{"formula": "In2Ni6C", "sg": "P4/mmm", "case": "neutral V_Ni (13-fold site), calculated in a cell of 36 atoms", "xc": "GGA-PBEsol", "electronic density of states near the Fermi level (within about 0.4 eV) [states/eV per atom]": 0.647}
{"formula": "wurtzstannite CdCu2GeS4", "xc": "SOGGA", "calculated largest spacing between adjacent energy levels near the Fermi level [eV]": 0.445, "calculated occupied-unoccupied gap [eV]": 0.445, "observed": "band gap 2.05 eV (orthorhombic)"}
{"formula": "Hf2ZrNbS8", "sg": "P-3m1", "case": "Sb substituting for S (site 1 of 4), 1 in 24", "xc": "rev-vdW-DF2", "electronic density of states near the Fermi level (within about 0.4 eV) [states/eV per atom]": 0.320}
{"formula": "2H-NbSe2", "sg": "P63/mmc", "case": "Bi_Se, 1 of 36 replaced", "xc": "r2SCAN+D3(BJ)", "substitution energy E_sub [eV]": 1.87}